a free-standing (011) film of 8 cation layers cut from monoclinic (P21/c) Hf0.5Zr0.5O2, Hf and Zr in alternate planes, with 1 × (O replaced by 2 Cl) on each face per 38 Å² cell | r²SCAN+rVV10 (remark: not checked against measurements) | cation sublattice layer spacing L1–L2 (L1 at the face with the higher vacuum level E_vac) 1.475 Å | cation sublattice layer spacing L2–L3 (L1 at the face with the higher vacuum level E_vac) 2.162 Å | cation sublattice layer spacing L3–L4 (L1 at the face with the higher vacuum level E_vac) 1.530 Å | cation sublattice layer spacing L4–L5 (L1 at the face with the higher vacuum level E_vac) 2.160 Å | cation sublattice layer spacing L5–L6 (L1 at the face with the higher vacuum level E_vac) 1.533 Å | cation sublattice layer spacing L6–L7 (L1 at the face with the higher vacuum level E_vac) 2.157 Å
free-standing (101) slab of polar orthorhombic (Pca21) ZrO2 with 12 cation layers, polar axis c, bare, faces named by its polarization as cut | r²SCAN+rVV10 (remark: not checked against measurements; the film left that phase as it relaxed, and what it became depends on the search) | interplanar spacing of cation planes 1 and 2, indexed from the surface the polarization points toward 1.332 Å | interplanar spacing of cation planes 3 and 4, indexed from the surface the polarization points toward 1.527 Å | interplanar spacing of cation planes 4 and 5, indexed from the surface the polarization points toward 2.088 Å | interplanar spacing of cation planes 5 and 6, indexed from the surface the polarization points toward 1.581 Å | interplanar spacing of cation planes 6 and 7, indexed from the surface the polarization points toward 2.066 Å